First-principles data

According to DFT (PBEsol), tetragonal Ge3HfTh4 in I4/mcm has an average energy of a set of vacancies of 1.52 eV. According to r2SCAN meta-GGA, the (111) surface of ZnSc2Se4 in Pnma has a specific surface energy of 0.59 J/m². At the r2SCAN meta-GGA level, rhombohedral CoCu4Ni2 in R-3m (remark: the magnetic order is undecided) shows a net magnetic moment μ of 0.46 μ_B/atom. According to r²SCANh, tetragonal AuO27Zn26 in I4/mmm has a mean atomic volume of 9.8 Å3/atom. At the r²SCAN+rVV10 level, the (011) surface of GeOF2 in Pnma shows a specific surface energy of 0.39 J/m². According to r2SCAN meta-GGA, tetragonal IrO6Pb2 in P4_2/mnm (remark: the magnetic order is undecided) has a net magnetic moment μ of 0.12 μ_B/atom. At the vdW-DF-cx level, rhombohedral Au3Cs4 in R-3m shows a mean atomic volume of 53.1 Å3/atom. According to HSE06 hybrid DFT, BaMg2O3 in Immm has a calculated minimum direct band gap of 4.93 eV. At the HSE06 hybrid DFT level, orthorhombic Al2CaNa2O12P2Si in Ibca shows a calculated minimum direct band gap of 6.99 eV. According to r2SCAN meta-GGA, rhombohedral Ni2Sb in R-3m has a heat of formation of -0.05 eV atom⁻¹. According to r²SCANh, CuBSeS in Cc has a mean atomic volume of 15.4 Å3/atom. According to r2SCAN meta-GGA, v_N⁰ in cubic Hf7N6O6Yb in Pa-3 has a change in net magnetic moment per vacancy of 0.00 μB.